Calculated properties

Task: estimate the r²SCAN ΔSCF on r²SCAN+rVV10 geometries result for a Zn atom (bonded to 4 O) of gaseous bis(acetylacetonato)zinc (Zn(acac)2) (gas phase, single molecule) (remark: its lab check passed, but lacked some of these elements).
Answer: core-level Zn 2p3/2 binding-energy shift (relative to Zn bonded to 2 C in gaseous ZnMe2) -1.65 eV, initial-state part of the Zn 2p3/2 shift (relative to Zn bonded to 2 C in gaseous ZnMe2) -1.90 eV and final-state (screening) part of the Zn 2p3/2 shift (relative to Zn bonded to 2 C in gaseous ZnMe2) 0.25 eV

Task: estimate the HSE06 ΔSCF on r²SCAN+rVV10 geometries result for a surface Zn atom (bonded to 3 O, and to Cl of the adsorbate; 0.8 Å below the adsorbate-free surface's top heavy atom) beside intact adsorbed AlMe2Cl on a-InGaZnO4 with OH coverage of 6.9 nm⁻² (adsorbed at an areal density of 0.86/nm²) (remark: its lab check passed, but had no case like this; one small patch, and a learned potential made the glass; the surface is metastable, as it has a lower form; a bond of the surface opens).
Answer: core-level Zn 2p3/2 binding-energy shift (relative to the substrate's own line) 0.70 eV

Q: What does r²SCAN ΔSCF on r²SCAN+rVV10 geometries give for a surface Zn atom (bonded to 5 O; 1.0 Å below the adsorbate-free surface's top heavy atom; one of 2 alike) beside the adsorbed product of the step OH* + aniline → NHPh* + H2O on hydroxylated wurtzite ZnO(0001), with 5.6 bridging OH per nm² (coverage 0.92 per nm²) (remark: the slab has an unscreened polarization field; the slab's own field lowers the top's lines by roughly 0.2 eV against the substrate's; the product may have lower forms)?
A: The core-level Zn 2p3/2 binding-energy shift (relative to the substrate's own line) is 0.10 eV and the initial-state part of the Zn 2p3/2 shift (relative to the substrate's own line) is -0.43 eV.

Q: What does RPBE ΔSCF on r²SCAN+rVV10 geometries give for a Zn atom (in C2H5Zn; bonded to C, and to 3 Rh of the surface) of reacted ZnEt2 (split into C2H5Zn (on Rh) and C2H5 (on Rh)) on clean Rh(111) (adsorbed at an areal density of 1.01/nm²) (remark: not checked against measurements; other products may be lower)?
A: The core-level Zn 2p3/2 binding-energy shift (relative to Zn bonded to 2 C in gaseous ZnEt2, after adding the adsorbate-free surface's work function) is -2.53 eV.

Task: estimate the PBEsol ΔSCF on r²SCAN+rVV10 geometries result for a Zn atom (in CH3Zn; bonded to C, and to Si of the surface) of reacted ZnMe2 (split into CH3Zn (on Si) and CH3 (on Si)) on clean Si(100)-p(2×2) with buckled dimers (adsorbed at an areal density of 0.85/nm²) (remark: not checked against measurements; other products may be lower).
Answer: core-level Zn 2p3/2 binding-energy shift (relative to Zn bonded to 2 C in gaseous ZnMe2) -1.40 eV

Task: estimate the PBEsol ΔSCF on r²SCAN+rVV10 geometries result for a Zn atom (bonded to 2 C, and to O and Al of the surface) of intact adsorbed ZnEt2 on bare α-Al2O3(0001) (coverage 0.73 per nm²) (remark: not checked against measurements; at best metastable, as a reacted form is lower).
Answer: core-level Zn 2p3/2 binding-energy shift (relative to Zn bonded to 2 C in gaseous ZnEt2) -0.77 eV

Task: estimate the r²SCAN ΔSCF on r²SCAN+rVV10 geometries result for a Zn atom (in C2H5Zn; bonded to C, and to 3 Al of the surface) of reacted ZnEt2 (split into C2H5Zn (on Al) and C2H5 (on Al)) on clean Al(111) (adsorbed at an areal density of 0.91/nm²) (remark: not checked against measurements; other products may be lower).
Answer: core-level Zn 2p3/2 binding-energy shift (relative to Zn bonded to 2 C in gaseous ZnEt2, after adding the adsorbate-free surface's work function) -2.96 eV, initial-state part of the Zn 2p3/2 shift (relative to Zn bonded to 2 C in gaseous ZnEt2, after adding the adsorbate-free surface's work function) 0.42 eV and final-state (screening) part of the Zn 2p3/2 shift (relative to Zn bonded to 2 C in gaseous ZnEt2, after adding the adsorbate-free surface's work function) -3.38 eV

Task: estimate the PBEsol ΔSCF on r²SCAN+rVV10 geometries result for a Zn atom (in CH3Zn; bonded to C, and to Co of the surface) of reacted ZnMe2 (split into CH3Zn (on Co) and CH3 (on Si)) on CoSi2(111) (bare, Si-Co-Si termination) (adsorbed at an areal density of 0.91/nm²) (remark: not checked against measurements; other products may be lower).
Answer: core-level Zn 2p3/2 binding-energy shift (relative to Zn bonded to 2 C in gaseous ZnMe2, after adding the adsorbate-free surface's work function) -2.20 eV